First-principles data

DD-PBE0 + transition-state theory with r2SCAN prefactors predicts that an O vacancy in amorphous In-Ga-Zn oxide (In:Ga:Zn = 2:1:3) (162-atom sample no. 1) (remark: a learned potential made the glass; not checked against measurements; corrected for the glass's own relaxation) has a log10 D (cm²/s) at 100 °C, q = +2 of -25.6, a log10 D (cm²/s) at 200 °C, q = +2 of -20.6, a log10 D (cm²/s) at 300 °C, q = +2 of -17.3 and a log10 D (cm²/s) at 400 °C, q = +2 of -15.0.
RPBE-D3//r2SCAN+rVV10 predicts that WF6 adsorbed on bare α-Al2O3(0001) (coverage 0.73 per nm², intact) (remark: not checked against measurements; partly dissociated, with a bond stretched by over 18%; at best metastable, as a reacted form is lower in r2SCAN+rVV10; a bond of the surface opens) has an adsorption energy E_ads (negative = exothermic) of -1.67 eV.
transition-state theory on rev-vdW-DF2//r2SCAN+rVV10 (no better than guessing on published processes) predicts that the initial uptake of trichloro(cyclopentadienyl)hafnium after the inhibitor butanethiol (100 Pa; a layer with a one-molecule gap in each cell wherever it stays) on clean Cu(111) surface versus an a-SiO₂ surface with 4.1 OH groups per nm² (at 10 Pa precursor) (remark: this method missed its lab check on sticking probabilities; first steps on ideal surfaces, not a film's selectivity; one patch of a glass that a learned potential made; the limits are for a further step that takes 1 s or no time; the slab has a lower form; this approach missed its lab check on selectivity; uptake on SiO2 may be too low) has a lower limit of log10 of the uptake-rate ratio Cu(111)/SiO₂ at 150 °C of -32.1, a lower limit of log10 of the uptake-rate ratio Cu(111)/SiO₂ at 250 °C of -26.1, a maximum log10 ratio of uptake rates, Cu(111) over SiO₂, at 150 °C (upper bound) of -23.1 and a maximum log10 ratio of uptake rates, Cu(111) over SiO₂, at 250 °C (upper bound) of -18.4.
CCSD(T)//ωB97X-D3(BJ) gives the gas-phase dissociative ionization e⁻ + PtBr4 → PtBr3⁺ + Br + 2 e⁻ (remark: not checked against measurements; a ground state's spin is unsure) a thermodynamic energy threshold E_thr at 0 K of 11.06 eV.